Computed values

tetragonal YCdAsO (space group P4/nmm, tetragonal) | MACE-MPA-0 (machine-learned potential) | bulk modulus B_0 71 GPa
orthorhombic MgNiAg4Si2S8 (space group Amm2, orthorhombic) | PBEsol | atomic volume 20.0 Å3/atom